First-principles data

detachment of CH₂CHCHCH from surface-bound Rh(CH₂CHCHCH), with both CH₂CHCHCH and Rh staying adsorbed, on Rh(100)
functional: harmonic transition-state theory on r2SCAN+rVV10//rev-vdW-DF2
remark: the same calculation in rev-vdW-DF2 missed its lab check on barriers
log10 of the forward rate constant in s⁻¹ (200 °C): 9.3
log10 of the forward rate constant in s⁻¹ (300 °C): 9.9
log10 of the forward rate constant in s⁻¹ (400 °C): 10.2
log10 of the backward rate constant in s⁻¹ (300 °C, per site at unit coverages): 9.8

the reaction ZrCl4* + Al* → ZrCl3* + AlCl* on Al-terminated D023-ZrAl3(110)
functional: harmonic transition-state theory on RPBE//rev-vdW-DF2
remark: the saddle is only one stage's, and another may be higher; the barrier may be too low, as DFT didn't follow the whole path; DFT didn't follow the whole path
log10 of the forward rate constant in s⁻¹ (200 °C, per site at unit coverages): 2.1
log10 of the forward rate constant in s⁻¹ (300 °C, per site at unit coverages): 3.9
log10 of the forward rate constant in s⁻¹ (400 °C, per site at unit coverages): 5.2
log10 of the backward rate constant in s⁻¹ (300 °C, per site at unit coverages): 8.0

reaction Ru(dmpd)2* → Ru(CH3C(CH)CHC(CH2)CH3)(dmpd)* + H* on Ru(0001) precovered with 10.1 H per nm², 1.59 nm² cell, dmpd: 2,4-dimethylpentadienyl
functional: harmonic transition-state theory on RPBE//rev-vdW-DF2
remark: the search may have missed a lower arrangement of the layer; may be too fast, as any rise to the separated fragments isn't counted; the reactant is unbound in this method, so this means little
log10 of the forward rate constant in s⁻¹ (200 °C): 9.5
log10 of the forward rate constant in s⁻¹ (300 °C): 10.2
log10 of the forward rate constant in s⁻¹ (400 °C): 10.7

Ir(cyclo[CCHCHCHCH])(cod)* → Ir(cod)* + cyclo[CCHCHCHCH]* on Ir(211), cod: 1,5-cyclooctadiene
functional: harmonic transition-state theory on rev-vdW-DF2
remark: this method missed its lab check on barriers; an adsorbate's ring lies on the surface, and has nearly left its metal; no saddle, and the path may rise further
log10 of the forward rate constant in s⁻¹ (200 °C): 7.0
log10 of the forward rate constant in s⁻¹ (300 °C): 8.0
log10 of the forward rate constant in s⁻¹ (400 °C): 8.7

the reaction Hf(N(CH3)2)4* + H* → Hf(N(CH3)2)3* + HN(CH3)2* on Hf/N-terminated HfN(100)
functional: harmonic transition-state theory on r2SCAN+rVV10//rev-vdW-DF2
remark: the same calculation in rev-vdW-DF2 missed its lab check on barriers; the saddle is only one stage's, and another may be higher; a lower minimum lies just before the saddle; DFT didn't follow the whole path
log10 of the forward rate constant in s⁻¹ (200 °C, per site at unit coverages): -7.1
log10 of the forward rate constant in s⁻¹ (300 °C, per site at unit coverages): -3.8
log10 of the forward rate constant in s⁻¹ (400 °C, per site at unit coverages): -1.5

the reaction MoH2Cp2* + H* → MoH2(Cp)* + CpH* on Mo(110) precovered with 11.4 H per nm², 1.75 nm² cell
functional: harmonic transition-state theory on rev-vdW-DF2
remark: this method missed its lab check on clean surfaces' barriers; an adsorbate's ring lies on the surface, and has nearly left its metal; an adsorbed state may be short-lived; the barrier may be far too high, as the path may not begin at the reactant's lowest pose; the barrier may be too low, as DFT didn't follow the whole path; DFT didn't follow the whole path; may be too fast, as any rise to the separated fragments isn't counted
log10 of the forward rate constant in s⁻¹ (200 °C, per site at unit coverages): -7.2
log10 of the forward rate constant in s⁻¹ (300 °C, per site at unit coverages): -3.6
log10 of the forward rate constant in s⁻¹ (400 °C, per site at unit coverages): -1.1

dissociation of adsorbed NH₂ into adsorbed NH and H on the Al/Ru-terminated RuAl(110) surface
functional: harmonic transition-state theory on optB88-vdW//rev-vdW-DF2
remark: the same calculation in rev-vdW-DF2 missed its lab check on barriers
log10 of the forward rate constant in s⁻¹ (200 °C): 7.0
log10 of the forward rate constant in s⁻¹ (300 °C): 8.1
log10 of the forward rate constant in s⁻¹ (400 °C): 8.9
log10 of the backward rate constant in s⁻¹ (300 °C, per site at unit coverages): 2.0

W(CH₃)₂(CH)* → W(CH₃)(CH)* + CH₃* on W(110)
functional: harmonic transition-state theory on rev-vdW-DF2
remark: this method missed its lab check on barriers; an earlier saddle may be higher
log10 of the forward rate constant in s⁻¹ (200 °C): 6.9
log10 of the forward rate constant in s⁻¹ (300 °C): 8.0
log10 of the forward rate constant in s⁻¹ (400 °C): 8.7
log10 of the backward rate constant in s⁻¹ (300 °C, per site at unit coverages): 5.8

reaction Cu(hfac)2* → Cu(hfac)* + hfac* on Al-terminated θ-CuAl2(001) precovered with 21.9 Cu per nm², 1.83 nm² cell, hfac: hexafluoroacetylacetonate
functional: harmonic transition-state theory on RPBE//rev-vdW-DF2
remark: the surface itself rearranges; the layer rearranges into a lower form than its reference; it may split as it lands; counts from the reactant's rearranged layer; the layer is metastable; only an estimate, as no saddle converged; may be too fast, as any rise to the separated fragments isn't counted
log10 of the forward rate constant in s⁻¹ (200 °C): 2.2
log10 of the forward rate constant in s⁻¹ (300 °C): 3.9
log10 of the forward rate constant in s⁻¹ (400 °C): 5.2

H atom transfer from adsorbed Ni(CH₂CHCH₂)₂ to the Al-terminated NiAl(100) surface, leaving Ni(CH₂CHCH₂)(CH₂CHCH)*
functional: harmonic transition-state theory on RPBE//rev-vdW-DF2
log10 of the forward rate constant in s⁻¹ (200 °C): 6.2
log10 of the forward rate constant in s⁻¹ (300 °C): 7.5
log10 of the forward rate constant in s⁻¹ (400 °C): 8.4
log10 of the backward rate constant in s⁻¹ (300 °C, per site at unit coverages): -0.1
log10 of the reaction probability per collision from the gas (300 °C): 0.0

reaction SiH₃Cl* → SiH₃* + Cl* on Ni/Si-terminated NiSi(111) with 1.9 dmap (1-dimethylamino-2-propoxide) per nm² preadsorbed, 1.54 nm² cell, dmap: 1-dimethylamino-2-propoxide
functional: harmonic transition-state theory on r2SCAN+rVV10//rev-vdW-DF2
remark: the same calculation in rev-vdW-DF2 missed its lab check on clean surfaces' barriers; the layer has a lower arrangement that the search missed; the barrier may be too low, as DFT didn't follow the whole path
log10 of the forward rate constant in s⁻¹ (200 °C): 11.2
log10 of the forward rate constant in s⁻¹ (300 °C): 11.4
log10 of the forward rate constant in s⁻¹ (400 °C): 11.5
log10 of the backward rate constant in s⁻¹ (300 °C, per site at unit coverages): 1.3
log10 of the reaction probability per collision from the gas (300 °C, if the layer doesn't block it): 0.0